HfW₂TiSi₄ (space group Pm) | TASK | mean density of states in a window of roughly ±0.4 eV centred on E_F: 0.348 states/eV per atom
BiSbAs₂ (space group R3m) | rVV10 | mean density of states in a window of roughly ±0.4 eV centred on E_F: 0.190 states/eV per atom
technetium(III) bromide (space group Pmmn) | LDA | mean density of states in a window of roughly ±0.4 eV centred on E_F: 0.923 states/eV per atom
TiMoGe₄ (space group C2/m), vanadium substituting for titanium, 1 of 6 replaced | optB88-vdW | mean density of states in a window of roughly ±0.4 eV centred on E_F: 0.390 states/eV per atom
NbTi2Si2C5 (space group P3m1), Ge substituting for C (next to 3 Si and 1 Ti), 1 in 15 | LDA | mean density of states in a window of roughly ±0.4 eV centred on E_F: 0.318 states/eV per atom
Fe₃Co₄Al (space group P4/mmm) | r²SCAN | mean density of states in a window of roughly ±0.4 eV centred on E_F: 0.239 states/eV per atom | spin polarization around the Fermi energy: 18.12 % | maximum site-projected spin moment: 3.004 μB
Pd₄NiCuSn₂ (space group Pmmm) | vdW-DF2 | mean density of states in a window of roughly ±0.4 eV centred on E_F: 0.400 states/eV per atom
Mg₂PdAu₄Zn (space group P4/mmm), gallium substituting for gold, 1 of 16 replaced | r²SCAN (remark: doubtful) | mean density of states in a window of roughly ±0.4 eV centred on E_F: 0.274 states/eV per atom
Ta₁₀AlZn (space group C2/m) | r²SCAN | mean density of states in a window of roughly ±0.4 eV centred on E_F: 0.931 states/eV per atom | mixing enthalpy with respect to Cmmm Ta₅Al and Cmmm Ta₅Zn: -1.810 meV atom⁻¹
Si3GeSn2 (space group P3m1), neutral Si vacancy (site 6 of 6), 36-atom cell | LDA (remark: doubtful: a label or description may not fit the structure that was computed) | mean density of states in a window of roughly ±0.4 eV centred on E_F: 0.228 states/eV per atom
Nb₄AlC₃ (space group P6₃/mmc), lithium substituting for aluminum, doped with 12.5% lithium | LDA | mean density of states in a window of roughly ±0.4 eV centred on E_F: 0.265 states/eV per atom
Sn₆GeSi₅ (space group Pm), neutral antisite silicon on the tin sublattice (site 5 of 6), supercell of 24 atoms | r²SCAN | mean density of states in a window of roughly ±0.4 eV centred on E_F: 0.049 states/eV per atom